First-principles data

| Compound | Symmetry | System | Method | Minimum surface energy among (001) terminations at the In-rich end of the chemical potential range [J/m2] | Work function Φ of the lowest-energy (001) surface termination at the In-rich limit [eV] |
|---|---|---|---|---|---|
| hexagonal InNTi₂ | P6₃/mmc, #194 | face: (0 0 1), rich: In | DFT (r2SCAN) | 0.94 | 3.90 |